According to r2SCAN, copper iron tin selenide(110) surface (I-42m, no. 121) (terminated by FeSnSe2 over Se, from the bulk band edges) has an IP of 5.40 eV.
According to r2SCAN with HSE06 band edges, a vacancy on the O sublattice (V_O) in Zn2GaO2N (Cmc2_1, no. 36) (remark: further charges may be stable) has a transition level ε(2+/0) measured from the VBM of 1.41 eV and a transition level ε(2+/0) measured down from the CBM of 1.23 eV.
At the r2SCAN+rVV10 with HSE06 band edges level, Nb incorporated on the vanadium sublattice (Nb_V) in orthorhombic divanadium pentoxide (Pmmn, no. 59) shows an unpaired electron count at charge +3 of 1, an unpaired electron count at charge +2 of 0.00 and an unpaired electron count at charge 0 of 0.00.
According to r2SCAN+rVV10 with HSE06 band edges, interstitial H in Cu2HgSnTe2Se2 (C2) (in the growth that favours it most) has a formation energy at the VBM for charge state +1 of 1.21 eV, a formation energy at the VBM for charge state 0 of 1.58 eV and a formation energy at the VBM for charge state -1 of 2.34 eV.
At the r2SCAN+U level, AlWO4(20-1) surface (C2/m, no. 12) (terminated by O over O and Al) shows an E_SS − E_V (filled surface states) of 1.41 eV and a direction-averaged surface stress (tensile positive) of 2.3 N/m.
According to r2SCAN, CaRu2Al10(111) surface (Cmcm, no. 63) (terminated by half a layer of Ru over Al) has a perpendicular relaxation of the outermost ruthenium atoms away from the slab's central plane of -0.24 angstrom.
At the HSE06 level, the Cl-Na pair (Cl_Te–Na_Cd) in sphalerite-type cadmium(II) telluride shows a complex binding energy (Fermi level at the valence band maximum, > 0 is attractive) of 0.89 eV, a complex binding energy (Fermi level in the middle of the gap, > 0 is attractive) of 0.89 eV, a complex binding energy (Fermi level at the conduction band minimum, > 0 is attractive) of 0.89 eV and a complex binding energy (neutral defects, > 0 is attractive) of 2.41 eV.
At the r2SCAN+rVV10 with HSE06 band edges level, Mg incorporated on the Ac sublattice (Mg_Ac) in Ac3Si2S8I (C2/c, no. 15) (at (0.2, 0.38, 0.68), Wyckoff 8f, defect E_form minimized over allowed chemical potentials) shows a formation energy at the VBM for charge state +1 of 1.03 eV, a formation energy at the VBM for charge state 0 of 1.97 eV and a formation energy at the VBM for charge state -1 of 3.04 eV.
At the r2SCAN with HSE06 band edges level, Si incorporated on the vanadium sublattice (Si_V) in Ca2VO4Cl (Pbcm, no. 57) (remark: further charges may be stable) shows an unpaired electron count at charge 0 of 1 and an unpaired electron count at charge -1 of 0.00.
According to r2SCAN, K6Pb2O5(101) surface (P-1, no. 2) (terminated by O over 2 K, from the bulk band edges) has an IP of 2.60 eV.
At the r2SCAN with HSE06 band edges level, a vacancy on the O sublattice (V_O) in Li4WO5 (P-1, no. 2) (Wyckoff 2i, x = 0.28, y = 0.01, z = 0.25, growth conditions giving the defect its lowest formation energy) (remark: further charges may be stable) shows a formation energy at the VBM for charge state +2 of -5.76 eV, a formation energy at the VBM for charge state +1 of -2.00 eV and a formation energy at the VBM for charge state 0 of 2.31 eV.
According to r2SCAN, BaTl2(0001) surface (P6_3/mmc, no. 194) (terminated by half a layer of Ba over Tl) has a γ_surf of 0.62 J/m2.